| compound | space group | system | measured | theory | remark | surface energy per unit area [J m⁻²] |
|---|---|---|---|---|---|---|
| anatase (TiO2) | - | (110) face, d_slab = 4.0 Å | TiO2 (anatase, I41/amd): mean surface energy = 0.7 J/m² | SevenNet-l3i5 (machine-learned potential) | - | 1.37 |
| NiCoVSi3 | No. 160 | (11-20) face, d_slab = 3.8 Å | - | GGA-PBEsol | - | 2.21 |
| Ni2GeSi | No. 26 | (010) face, d_slab = 11.5 Å | - | PET-OMat-S (machine-learned potential) | - | 1.80 |
| AlGa3InP5 | No. 160 | (11-20) face, d_slab = 3.9 Å | - | GGA-PBEsol | - | 0.66 |
| GeSiO4 | No. 20 | (110) face, d_slab = 5.0 Å | - | vdW-DF-cx | doubtful: it includes the strain energy of another functional's geometry | 0.72 |
| Zn2Ag | No. 194 | (10-10) face, d_slab = 8.8 Å | - | r2SCAN meta-GGA | - | 1.00 |
| cubic CdSe | No. 216 | (110) face, d_slab = 8.8 Å | - | GGA-PBEsol | doubtful: it includes the strain energy of another functional's geometry | 0.33 |
| TiZrSi4 | No. 22 | (110) face, d_slab = 4.2 Å | - | r2SCAN meta-GGA | doubtful: it includes the strain energy of another functional's geometry | 1.78 |
| CuLuS2 | No. 156 | (11-20) face, d_slab = 5.7 Å | - | PET-OMAD-S (machine-learned potential) | - | 0.79 |
| orthorhombic tridymite (SiO2) | No. 20 | (110) face, d_slab = 13.0 Å | SiO2 (phase not stated): mean surface energy = 0.287 J/m² | r2SCAN meta-GGA | doubtful: it includes the strain energy of another functional's geometry | 1.91 |
| khatyrkite (CuAl2) | - | (101) face, d_slab = 3.8 Å | - | GGA-PBE | - | 1.14 |
| zincblende GaN | No. 216 | (110) face, d_slab = 11.1 Å | - | GGA-PBE | doubtful: it includes the strain energy of another functional's geometry | 2.02 |
| LuF3 | No. 164 | (11-20) face, d_slab = 3.9 Å | - | r2SCAN meta-GGA | - | 0.34 |
| TiGeSi | No. 43 | (010) face, d_slab = 8.5 Å | - | GGA-PBE | doubtful: it includes the strain energy of another functional's geometry | 1.69 |
| Al2GaIn2P5 | No. 160 | (11-20) face, d_slab = 4.0 Å | - | GGA-PBEsol | doubtful: it includes the strain energy of another functional's geometry | 0.64 |
| Al3Ga2Sb5 | No. 5 | (100) face, d_slab = 4.8 Å | - | GGA-PBE | doubtful: it includes the strain energy of another functional's geometry | 0.76 |